{"formula": "Si(111) surface with Cl termination", "case": "reaction H2(g) + Cl* → H* + HCl(g) (exchange with a surface group; the two bonds swap partners) at a surface Si atom, 1.15 nm² cell", "xc": "RPBE//r2SCAN+rVV10", "remark": "not checked against measurements; a higher saddle may lie on the way", "activation barrier relative to the adsorbed state [eV]": 2.41, "transition-state energy relative to the separated reactants [eV]": 2.41, "energy barrier of the reverse surface reaction, from adsorbed products [eV]": 1.97}
{"formula": "bare copper(111)", "case": "reaction benzotriazole → C6H4N3* + H* (by C-H scission), 0.88 nm² cell", "xc": "rev-vdW-DF2//r2SCAN+rVV10", "remark": "r2SCAN+rVV10 missed its lab check on barriers", "activation energy from the adsorbed state [eV]": 1.18, "transition-state energy relative to the separated reactants [eV]": 0.39}
{"formula": "bare Ru(0001)", "case": "reaction Cu(acac)2 → Cu(acac)* + acac* (dissociative adsorption), 1.01 nm² cell", "xc": "rev-vdW-DF2//r2SCAN+rVV10", "remark": "r2SCAN+rVV10 missed its lab check on barriers; a higher saddle may lie on the way; a lower path may exist; crowded by its periodic images; the saddle covers only a later part of the step; the saddle covers only part of the step", "E_act, measured from the start of the reaction coordinate [eV]": 0.21, "transition-state energy relative to the separated reactants [eV]": -2.84, "backward reaction barrier [eV]": 0.27, "maximum uphill energy along the reaction pathway, from any state to any later one [eV]": 0.21}
{"formula": "α-cristobalite SiO2(101) with 4.9 single silanols per nm²", "case": "reaction O-Hf(MeCp)2(OMe)* + H2O → O-Hf(MeCp)2(OH)* + MeOH (co-reactant's ligand exchange; following O-H* + Hf(MeCp)2Me(OMe) → O-Hf(MeCp)2(OMe)* + CH4; the grafted Hf is bonded to one O of the surface), 1.63 nm² cell", "xc": "r2SCAN+rVV10", "remark": "this method missed its lab check on barriers; a higher saddle may lie on the way", "activation barrier relative to the adsorbed state [eV]": 1.34, "transition-state energy relative to the separated reactants [eV]": 0.58, "energy barrier of the reverse surface reaction, from adsorbed products [eV]": 0.72}
{"formula": "bare Co(0001)", "case": "etch step CHF3(g) → CHF2 (on 2 Co) + F (on 3 Co) (CHF3 breaking its C-F bond), 0.84 nm² cell", "xc": "RPBE//r2SCAN+rVV10", "remark": "not checked against measurements", "activation barrier relative to the adsorbed state [eV]": 1.61, "transition-state energy relative to the separated reactants [eV]": 1.77, "backward reaction barrier [eV]": 1.22, "effective activation energy Ea,eff (largest uphill climb from any state to a later one) [eV]": 1.77}
{"formula": "β-Si3N4(0001) slab covered with 6.0 F/nm² and 6.0 NH/nm²", "case": "etch step (*N)2(*NH)SiF + H2O(g) → (*N)2SiF(OH)···*NH2 (H2O adding across the Si-N back bond (to *NH)), 1.50 nm² cell", "xc": "HSE06-D3(BJ)//r2SCAN+rVV10 with a CCSD(T) cluster correction", "remark": "r2SCAN+rVV10 missed its lab check on barriers", "activation barrier relative to the adsorbed reactants [eV]": 1.83, "transition-state energy relative to the separated reactants [eV]": 1.47, "ΔE‡_rev [eV]": 0.77}
{"formula": "clean Si(001)-(2×1)", "case": "reaction SiH2Cl2(g) → SiHCl2* + H* (dissociative adsorption; SiHCl2 goes to the Ge atom and H to the Si atom) at the two atoms of one dimer (bare Si and bare Ge), 2.36 nm² cell", "xc": "rev-vdW-DF2//r2SCAN+rVV10", "remark": "r2SCAN+rVV10 missed its lab check on barriers", "activation barrier relative to the adsorbed state [eV]": 0.47, "transition-state energy relative to the separated reactants [eV]": -0.03, "backward reaction barrier [eV]": 1.76, "maximum uphill energy along the reaction pathway, from any state to any later one [eV]": 0.47}
{"formula": "otherwise H-passivated Ge(001) 2×1 strained −1.5% in plane", "case": "reaction Cl* + H* → HCl(g) (recombinative desorption; both atoms leave one Ge atom) with both atoms from the first of two neighbouring top atoms that aren't dimerised (GeH-Cl and GeH-H), 2.48 nm² cell", "xc": "rev-vdW-DF2//r2SCAN+rVV10", "remark": "r2SCAN+rVV10 missed its lab check on barriers", "forward reaction barrier, Ea,fwd [eV]": 1.63, "energy barrier of the reverse surface reaction, from adsorbed products [eV]": 0.66}
{"formula": "amorphous InGaZnO4 surface with 6.9 OH nm⁻²", "case": "etch step HF(g) → F (on 1 Ga) + H (on 1 O) (HF splitting its H-F bond, starting over Ga and O), 1.16 nm² cell", "xc": "RPBE//r2SCAN+rVV10", "remark": "not checked against measurements; one patch of a glass that a learned potential made; the surface is metastable, as it has a lower form", "activation barrier relative to the adsorbed state [eV]": 0.47, "transition-state energy relative to the separated reactants [eV]": -0.04, "backward reaction barrier [eV]": 0.27}
{"formula": "a-Al2O3 with a surface OH coverage of 7.2 per nm²", "case": "reaction O-H* + SiHCl3 → O-SiHCl2* + HCl, 1.11 nm² cell", "xc": "rev-vdW-DF2//r2SCAN+rVV10", "remark": "r2SCAN+rVV10 missed its lab check on barriers; includes a surface proton's move; one patch of a glass that a learned potential made; other bonds change too; the slab has a lower form", "activation energy from the adsorbed state [eV]": 0.17}
{"formula": "TiN(111) terminated by a full O overlayer where the next N plane would sit, with one H per three O", "case": "reaction Ru(tmm)(CO)3 → Ru(tmm)(CO)2* + CO (Ru(tmm)(CO)3 = tricarbonyl(trimethylenemethane)ruthenium), 0.93 nm² cell", "xc": "rev-vdW-DF2//r2SCAN+rVV10", "remark": "r2SCAN+rVV10 missed its lab check on barriers; a structure isn't fully relaxed; an approximate top, which may be no true saddle", "activation energy from the adsorbed state [eV]": 1.80, "transition-state energy relative to the separated reactants [eV]": 1.20}
{"formula": "AlN(0001) with 75% of the surface Al atoms bearing NH2 and 25% bearing NH3", "case": "reaction N-H* + Ru(PhEt)(Et-chd) → N-Ru(PhEt)(Et-chd·H)* (Ru(PhEt)(Et-chd) = (1-ethyl-1,4-cyclohexadiene)(ethylbenzene)ruthenium), 1.00 nm² cell", "xc": "optB88-vdW//r2SCAN+rVV10", "remark": "r2SCAN+rVV10 missed its lab check on barriers; a lower path may exist; crowded by its periodic images; the polar slab has an unscreened field", "activation energy from the adsorbed state [eV]": 2.73}